Computed values

## rutile vanadium(IV) oxide, (101) face, t_film = 9.5 Å
r²SCAN results
⟨dNN⟩: 1.771 Å
distance between the top and bottom atomic planes of the slab: 8.672 Å
shortest interatomic distance: 1.666 Å